DFT results

Formula, Symmetry, Theory, Remark, net magnetization [Bohr magnetons per atom]
GdBi3O6, R-3m, r²SCAN+rVV10, -, 0.00
Mo2Ta3C4, #164, r2SCAN, -, 0.00
SrBiMnFeO6, R3, r²SCAN+U, -, 0.80
rock-salt AgCl, #225, r²SCAN+rVV10, -, 0.00
SrGeIrO6, #149, r2SCAN, the magnetic order is undecided, 0.00
perovskite RbMnF3, Pm-3m, r²SCAN+U, -, 0.00
W2S5, #156, r²SCAN+rVV10, -, 0.00
AgPd3Ge, #129, r2SCAN, -, 0.00
FeTlO3, #160, r2SCAN, -, 0.00
BiTa7P, #12, r²SCAN+rVV10, -, 0.00
CsVS2, I4122, r²SCAN+rVV10, -, 0.50
Ir4B, #194, r2SCAN, -, 0.00
Mn2Nb3C, #213, r2SCAN, -, 0.00
Co3Cr2H6, #12, r2SCAN, -, 0.00
Pd2MnMg, #51, r2SCAN, -, 0.00
WSbO5, #4, r²SCAN+rVV10, -, 0.00
Ba4CuInBi4, Pnma, r2SCAN, -, 0.00
CsK2LiGe2Si2, P212121, r2SCAN, -, 0.00
PbRu3Fe2Y12, #71, r2SCAN, -, 0.20
Ruddlesden-Popper Fe2Sr3O6, -, HSE06, -, 0.00
Mg2Cu2O3, #6, r2SCAN, -, 0.01
AlGe5Bi2, #8, r²SCAN+rVV10, -, 0.00
CdTe, -, r²SCAN+rVV10, -, 0.00
TiZrO3, #61, r²SCAN+U, -, 0.00